{"compound": "Ga₄AlInN₆", "space_group": "Cmmm", "system": "+1.6% [001] uniaxial strain, lateral dimensions fixed", "method": "PET-OMat-S (machine-learned potential)", "remark": "without LO-TO splitting", "highest Γ-point phonon frequency [1/cm]": 643}
{"compound": "Mo₄GeC₂As", "space_group": "P6̄m2", "method": "GGA-PBEsol", "DOS within ~0.2 eV of E_F [states/eV per atom]": 0.586}